{"compound": "otherwise H-covered AlN(0001)", "system": "reaction Al(CH3)3(g) + NH2* → NH(Al(CH3)2)* + CH4(g) (exchange with a surface group; the two bonds swap partners) at a surface Al atom, H on three top atoms in four, a neighbouring Al bears H, 1.00 nm² cell", "method": "r²SCAN+rVV10", "remark": "the surface rearranged as it relaxed", "formed Al-N bond length in the final state (FS) [Å]": 1.92}
{"compound": "decomposition of surface-bound Ru(OH) to Ru* and OH* on Al-terminated RuAl (100)", "method": "RPBE//rev-vdW-DF2", "remark": "this method puts whole depositions too far uphill", "reaction energy E_rxn, non-interacting separate adsorbates [eV]": -0.36}
{"compound": "gaseous TiCl(NH2)2", "system": "name: diamidochlorotitanium", "method": "ωB97M-V//ωB97X-D3(BJ)", "remark": "a ground state's spin is unsure", "energy change of the anion on relaxation from the neutral geometry [eV]": -0.39}
{"compound": "B2H6 adsorbed on Ge(100)-(2×1), with one Cl on each dimer atom", "system": "coverage 0.78 per nm², intact", "method": "r²SCAN+rVV10", "remark": "not checked against measurements", "binding energy to the surface (negative if bound) [eV]": -0.19}
{"compound": "aqueous reaction in which the HO2⁻ anion oxidizes the germanium–silicon bond of the SiGe model cluster GeH(SiH3)2-SiH3", "system": "microsolvated by 3 additional H2O, c(etchant) = 1 mol/L, oxidation in multiple steps", "method": "PBE0-D3(BJ)/SMD//B3LYP-D4", "remark": "this method missed its lab check; the change with temperature is unreliable; ωB97M-V's barriers for Ge and SiGe are far above those from measured etch rates", "log10 of the per-bond transition state theory rate in s⁻¹ at 80 °C in 1 M etchant": 4.6}
{"compound": "β-gallium(III) oxide", "space_group": "C2/m", "system": "substitutional C on the O site complexed with an O-site vacancy (C_O–V_O), charge +1, spin 1/2, on the O site with 3 Ga at a mean 1.91 Å and the O site with 4 Ga at a mean 2.01 Å, about Cs symmetry, nucleus: O with 4 Ga at 1.87 to 2.18 Å, 2.83 Å from the atom with the most spin, mean of 2 alike", "method": "HSE06", "remark": "this charge is never the stable one", "¹⁷O A_iso [MHz]": -8.14, "A_dip(¹⁷O) (A∥ = A_iso + 2A_dip) [MHz]": -2.86, "∫(ρ↑ − ρ↓) dV over the atom's Voronoi cell [electrons]": 0.017, "s-orbital spin population in the atom's PAW sphere [electrons]": 0.001, "atomic p spin population ρp (PAW sphere) [electrons]": 0.011}
{"compound": "IrO(EtCp) adsorbed on Ir(111)", "method": "optB88-vdW//rev-vdW-DF2", "remark": "the same calculation in rev-vdW-DF2 missed its lab check", "formation energy relative to Ir(s), CH4(g), H2O(g) and H2(g) [eV]": 6.49}
{"compound": "gaseous MoF2Cl3", "system": "name: trichlorodifluoromolybdenum", "method": "binary-encounter-Bethe (BEB) theory on Hartree-Fock orbitals with an ωB97M-V threshold", "remark": "not checked against measurements; its ionization threshold is unsure; Hartree-Fock's electronic state may differ from DFT's", "peak electron-impact TICS [Å²]": 14.0, "electron energy at the ionization cross section maximum [eV]": 83}